First-principles data

| Crystal | Theory | Remark | Free energy change ΔG for the reaction at 700 K, 1 bar [kJ mol⁻¹] |
|---|---|---|---|
| the gas-phase reaction WCl2(NMe2)4 → WCl2(NMe2)3 + NMe2 | ωB97M-V//PBE0-D3(BJ) | not checked against measurements | 24 |